At the B3LYP-D4/C-PCM level, the first transition state in the aqueous cleavage of the Ge-F bond of Ge(OH)3-F by HF with H3O⁺ (3 further explicit waters, etchant at 1 mol/L, its parts already together, associative path; at this point: Ge-F forms and H transfer) shows a Ge–F_LG distance (LG: leaving group) of 1.767 angstrom, a magnitude of the imaginary vibrational frequency of 47 1/cm, a Ge-F distance (forming bond) of 2.603 angstrom and an angle between the forming bond and the leaving-group bond of 173 degrees.
According to hybrid DFT (HSE06), amorphous indium gallium magnesium oxide (In:Ga:Mg = 1:1:1 in atomic ratio) with interstitial hydrogen (154-atom cell, configuration 6, Fermi energy at the conduction band edge, ½H2 reference) (remark: a learned potential made the glass; not checked against measurements; includes a lasting rearrangement of the glass) has a most-stable-site formation energy (charge -1, OH plus two adjacent trapped electrons) of -0.73 eV.
At the LC-ωPBE-D3(BJ)/SMD//B3LYP-D4 level, Si-Si bond oxidation in an aqueous medium with HO2⁻ as the oxidant (silicon represented by a Si(SiH3)F2-SiH3 cluster) (stepwise oxidative pathway, 1 M etchant, 2 added explicit waters) (remark: this method missed its lab check) shows a reactant-complex free energy at 25 °C, referenced to the free reactants of 26.6 kJ/mol, a ΔG(separated reactants → intermediate adduct) at 25 °C of -36.1 kJ/mol, a G(TS2) − G(separated reactants) for Si–O bond making, Si–Si and O–O bond breaking and H transfer at 25 °C of 4.6 kJ/mol and a ΔG of the product complex vs. separated reactants (25 °C) of -580.1 kJ/mol.
According to PBEsol on rescaled r2SCAN geometries, the I interstitial (I_i) in cubic palladium in Fm-3m (preferred site, I chemical potential from I2(g)) (remark: not checked against measurements; run without spin, though r2SCAN would give the crystal moments; the small cell strains the interstitial, raising its energy) has an E_sol (no ZPE) of 4.48 eV and a solution energy E_sol with r²SCAN ZPE of 4.50 eV.
At the r2SCAN-D4//ωB97X-D3(BJ) level, gaseous Mo(NH2)4 shows a singlet–triplet gap (E_T − E_S) of 14.5 kJ/mol.
According to r2SCAN molecular dynamics, one impact of a neutral 25 eV O atom on bare monoclinic HfO2(-111) (incident along the normal, on a line that passes 0.80 Å from O 1.2 Å below the top and 1.59 Å from Hf 1.2 Å below the top, slab at 0 K) (remark: not checked against measurements; one trajectory, not a mean) has a relaxed depth of the O that stays below the host's highest atom, negative above it of 1.4 angstrom, a number of the slab's original bonds that stay broken between surviving atoms after relaxing of 2 and a new-bond count of the slab between retained atoms, after relaxing of 1.
At the HSE06 on r2SCAN geometries level, an O atom (bonded to 1 In and 2 Ga; 2.86 Å from the defect) at an O vacancy (charge 0; the missing O was bonded to 2 In and 1 Ga; nearest metals In at 1.6 Å, Ga at 1.7 Å, In at 2.6 Å, In at 3.3 Å and In at 3.6 Å) in a-InGaO (In:Ga = 2:1) (remark: such values missed their lab check; a learned potential made the glass) shows a ¹⁷O NMR quadrupolar coupling parameter C_Q of 5.45 MHz.
According to DFT (r2SCAN), an In atom (bonded to 5 O; 3.01 Å from the defect) at an O vacancy with one H 2.3 Å away (charge -1; as H on metal; the missing O was bonded to 3 In and 1 Ga; the metals nearest to the vacant site are In at 1.9 Å, In at 1.9 Å, Ga at 2.1 Å, In at 2.6 Å and Ga at 3.6 Å) in InGaZnO4 with an amorphous structure (remark: not checked against measurements; a learned potential made the glass; it may ionize in a larger cell; metals trap two of the electrons, and in HSE06 such forms are almost never as stable as charge +1; without the cell's charged background, about 0.2 eV higher per unit of positive charge; with the core hole its sign may differ) has an initial-state indium 1s core-electron binding energy minus its mean value in the film without defects of 0.12 eV and an In 1s binding energy shift in the initial-state approximation, relative to the same atom without the defect of 0.45 eV.
At the r2SCAN+rVV10 level, the reaction Sc-O + HF → Sc-F + H-O of one molecule with one Sc-O bond in amorphous-phase Sc2O3 (at one 2.45 Å bond picked as typical, with the attacked Sc bonded to 7 O, and the leaving O to 5 Sc at angles of 89°, 89°, 92° and 155° to the bond) (remark: this method missed its lab check on reaction energies; a learned potential made the glass; other bonds change too; the search is unsure in glasses with a metal; the molecule falls apart with no barrier; the attacked bond doesn't fully break) shows a reaction energy ΔE referenced to the isolated molecule and the bare glass, negative if favorable of -0.09 eV.
According to rev-vdW-DF2, an ordered monolayer of the thiol C10H5F17S (R-SH → RS* + ½ H2, R = 1H,1H,2H,2H-perfluorodecyl) on bare (111)-oriented aluminum surface (1-molecule cell, 2.42 molecules/nm²) (remark: this kind of calculation missed its lab check) has a molecular layer thickness, taken as the vertical distance from the uncoated surface's top atom to the layer's top atom, H not counted of 10.9 angstrom.
At the rev-vdW-DF2 level, the reaction Ir(PF3)* → Ir* + PF3* on Si-terminated IrSi(011) (axes b < a < c) precovered with 10.2 P per nm² (1.57 nm² of surface per periodic cell) (remark: this method puts whole depositions too far uphill; the surface itself rearranges; the layer rearranges into a higher form than its reference, and a lower one may exist; an adsorbed state may be short-lived) shows a reaction energy with each species adsorbed separately of 1.26 eV.
At the hybrid DFT (HSE06) level, Zn replacing Y (Zn_Y) in cubic yttrium sesquioxide in Ia-3 (charge +1, spin 1, on the Y site with 6 O at a mean 2.28 Å, about C2 symmetry, nucleus: O with 4 Y at 2.24 to 2.38 Å, 2.8 Å from the atom with the most spin, mean of 2 alike) (remark: a lower, rearranged state exists) shows an a_iso(¹⁷O) of -6.65 MHz, an anisotropic ¹⁷O hyperfine coupling constant b (A∥ = a + 2b) of -6.12 MHz, a Voronoi spin population of the atom of 0.070 electrons, a s contribution to the site's PAW-sphere spin magnetisation of 0.002 electrons and a p-orbital spin population in the atom's PAW sphere of 0.065 electrons.
At the r2SCAN ΔSCF on r2SCAN+rVV10 geometries level, a Zn atom (in C2H5Zn; bonded to C, and to 5 Cu of the surface) of the adsorbed product of the step ZnEt2 → ZnEt* + Et* on bare (110)-oriented copper surface (adsorbed at a surface density of 0.93 × 10¹⁴ per cm²) (remark: its lab check passed, but had no case like this; its calibration, in a metal, may not carry over; the product may have lower forms) shows a BE(Zn 2p3/2) relative to the Fermi edge with single-line experimental calibration of 1021.04 eV.
According to PBEsol on rescaled r2SCAN geometries, a free-standing (11-20) nanofilm (thickness 0.42 nm) of trigonal Pd2Al3 in P-3m1 (2-atomic-layer-thick film) has a DOS at E_F of 0.750 states/(eV atom).
According to hybrid DFT (HSE06), a C-site vacancy close to the SiO2/4H-SiC interface, model 3 with SiO2 on both polar faces (distance 3.2 Å into the 4H-SiC layer from interface 2, 4H-SiC C-face (000-1) / SiO2, site with 4 bonds to Si) (remark: one site in one model; the carrier is trapped on other atoms nearby; involves a charge that breaks a bond of the interface's own) has a net spin magnetic moment in charge state -1 of 1 μB, a shortest Si-Si distance across the vacancy in charge state -1 of 2.57 angstrom and a largest atomic Hirshfeld spin population, on C, charge state -1 of 0.51 μB.
At the r2SCAN ΔSCF on r2SCAN+rVV10 geometries level, a surface O atom (bonded to 2 Ga, and to Ga of the adsorbate; level with the adsorbate-free surface's top heavy atom) beside reacted GaMe3 (split into C2H6Ga (on O) and CH3 (on Ga)) on clean β-Ga2O3(010) surface (adsorbed at a surface density of 0.73 × 10¹⁴ per cm²) (remark: its lab check passed, but had no case like this; the surface is metastable, as it has a lower form; other products may be lower) shows an E_B(O 1s) (adsorbate-free surface E_vac = 0, calibrated to one experimental line) of 536.25 eV, a ΔE_B(O 1s) relative to the substrate line of -0.09 eV, an O 1s core-level shift excluding final-state screening, relative to the same line of the substrate of -0.08 eV and a final-state contribution to the O 1s core-level shift relative to the substrate peak of -0.01 eV.